Within PBE+D3(BJ), the (001) face of BaCO3 (barium carbonate) in Pnma (17.7 Å slab) is found to have a surface energy γ of 0.7 J m-2.
A nanosheet of Bi2Sb4Se6Te3 was studied in LDA, where its electron affinity equals 5.2 eV.
Within HSE06@PBE, a matlockite-type BaFI(100) slab (6.9 Å slab) is found to have an E_vac − E_VBM of 5.4 eV.
Within PBE, a GaInNAs(11-20) slab in P3m1 (7.4 Å slab) is found to have a surface energy γ of -0.2 J m-2.
A neutral Ge vacancy (next to 4 Pd, 2 Pt and 2 Si) in PtPdGeSi in Pm (32-atom cell, from the pure elements) was studied in PBE (remark: doubtful: it includes the strain energy of another functional's geometry), where its defect formation enthalpy ΔHf equals 0.4 eV.
Mg2BeB2O6 in Pnn2 was studied in PW91, where its calculated band gap equals 5.9 eV.
Within HSE06, a slab model of the (11-20) surface of InBP2 (~7 Å thick, indexed on the ordered crystal's axes, outermost P replaced by Sb) is found to have a calculated band gap of 1.0 eV.
Within revPBE, In substituting for Si (next to 3 C) in CSi3 in R3m (1 in 21) (remark: doubtful: it includes the strain energy of another functional's geometry) is found to have a ΔE_sub of -0.4 eV.
Within AM05, CsCl-type ruthenium monosilicide (remark: doubtful) is found to have a near-Fermi-level density of states (DOS, window half-width ≈ 0.4 eV) of 0.148 states/eV per atom.
Zn5Se2Te3 in R3m was studied in PBE, where its stiffness matrix element C13 equals 27.22 GPa, its stiffness matrix element C33 equals 91.28 GPa and its stiffness matrix element C44 equals 20.75 GPa.
TiZrHf2S8 in P2/m was studied in r2SCAN+D3(BJ), where its cell volume per atom equals 22 Å³ per atom.
an AlIn2Sb3(100) slab in I-4m2 (6.8 Å slab) was studied in PBEsol (remark: doubtful), where its work function equals 4.7 eV.
HgZnNa2H6 in Fm-3m was studied in PBEsol, where its calculated band gap equals 0.0 eV.
a NbTa2C3(100) slab in C2/m (20.0 Å slab) was studied in optB88-vdW (remark: doubtful: it includes the strain energy of another functional's geometry), where its surface energy γ equals 1.8 J m-2.
Within PBEsol, the (0001) surface of AlGaO3 in R-3 (8.8 Å film) is found to have an E_vac − E_VBM of 6.7 eV.
a Cu2SrS2(101) slab in I4/mmm (10.7 Å slab) was studied in LDA (remark: doubtful: it includes the strain energy of another functional's geometry), where its surface energy γ equals 0.8 J m-2.